Calculated properties

- FeZn7Ge4O16 in P-1: PBE+U volume 12.0 Å³ per atom
- Pb2CGe in P3m1: DFT-PBE volume 25.9 Å³ per atom